Simulation summary

crystal; space group; case; theory; remark; direction-averaged hole mass mh (harmonic mean) [m0]
monoclinic Pb2Cd2S3Te; Cm; -; GAM; -; 0.572
monoclinic CrPS3Te; C2/m; 2D sheet, 2L; DFT-r2SCAN; doubtful; 1.359